Computed values

Within transition-state theory on HSE06-D3(BJ)//r2SCAN+rVV10, MoO2Cl2 adsorbed on a full inhibitor layer of acetic acid (bound by AcOH + NH2* → C2H3O2* + NH3; 4.3 per nm²) on a-Si3N4 slab terminated by NH2 (4.3 nm⁻²) and NH (4.3 nm⁻²) (1.16 nm² surface unit cell) (remark: not checked against measurements; one patch of a glass that a learned potential made; the slab has a lower form; with estimated vibrations) is found to have a Arrhenius activation energy of molecular desorption (400 °C) of 1.12 eV, a log10 of the rate constant of molecular desorption in s⁻¹ (250 °C) of 6.4, a log10 of the rate constant of molecular desorption in s⁻¹ (400 °C) of 8.9 and a log10 of the rate constant of molecular desorption in s⁻¹ (550 °C) of 10.4.
Within transition-state theory on optB88-vdW//r2SCAN+rVV10, TiCl4 adsorbed on a full inhibitor layer of (dimethylamino)trimethylsilane (bound by SiMe3(NMe2) → SiC5H14N* + ½ H2; 1.9 per nm²), less one molecule per cell, on bare Ru(0001) (1.57 nm² cell) (remark: not checked against measurements; with estimated vibrations) is found to have a Arrhenius activation energy of molecular desorption (250 °C) of 3.10 eV, a log10 of the rate constant of molecular desorption in s⁻¹ (150 °C) of -19.4, a log10 of the rate constant of molecular desorption in s⁻¹ (250 °C) of -12.3 and a log10 of the rate constant of molecular desorption in s⁻¹ (350 °C) of -7.5.
Within transition-state theory on optB88-vdW//r2SCAN+rVV10, (cyclopentadienyl)tris(dimethylamido)hafnium adsorbed on a full inhibitor layer of benzotriazole (bound by benzotriazole → C6H4N3* + ½ H2; 4.7 per nm²), less one molecule per cell, on pristine Cu(111) (1.48 nm² surface unit cell) (remark: not checked against measurements; with estimated vibrations) is found to have a Arrhenius activation energy of molecular desorption (250 °C) of 0.94 eV, a log10 of the rate constant of molecular desorption in s⁻¹ (150 °C) of 7.9, a log10 of the rate constant of molecular desorption in s⁻¹ (250 °C) of 10.1 and a log10 of the rate constant of molecular desorption in s⁻¹ (350 °C) of 11.5.
Within transition-state theory on optB88-vdW//r2SCAN+rVV10, MoO2Cl2 adsorbed on a full inhibitor layer of bis(dimethylamino)dimethylsilane (bound by SiMe2(NMe2)2 → SiC4H12N* + C2H6N*; 1.1 per nm²), less one molecule per cell, on clean TiN (100) facet (1.78 nm² surface unit cell) (remark: not checked against measurements; its electronic state is in doubt; with estimated vibrations) is found to have a Arrhenius activation energy of molecular desorption (400 °C) of 4.59 eV, a log10 of the rate constant of molecular desorption in s⁻¹ (250 °C) of -25.1, a log10 of the rate constant of molecular desorption in s⁻¹ (400 °C) of -15.3 and a log10 of the rate constant of molecular desorption in s⁻¹ (550 °C) of -9.0.